Computed values

The reaction O-H* + SiMe2(NMe2)2 → O-SiMe2(NMe2)* + HNMe2 (SiMe2(NMe2)2 = bis(dimethylamino)dimethylsilane) on OH-terminated amorphous SiO2 (4.1 OH nm⁻²) (1.45 nm² supercell) was studied in r2SCAN+rVV10 (remark: one patch of a glass that a learned potential made; the slab has a lower form), where its length of the Si-O bond created by the reaction, measured in the product equals 1.66 angstrom.